First-principles data

According to DFT (r2SCAN), B in a void of the film (site 1, with 2 Ti and 4 Si as neighbours) at a contact of amorphous Ti0.50Si0.50 on Si, wide sample 8 has an added volume ΔV from the dopant of 4.91 Å3, a residual energy after dopant removal of 0.0023 eV and an unsigned residual change in volume following dopant removal of 0.0091 Å3. According to DFT (r2SCAN), P_Si at the a-Ti0.50(Si,Ge)0.50/Si0.5Ge0.5 contact (wide sample 4, layer 5, site 3, nearest neighbors: 4 Si) has an added volume ΔV from the dopant of -0.0326 Å3, a residual energy after dopant removal of -0.00068 eV and an unsigned residual change in volume following dopant removal of 0.25 Å3.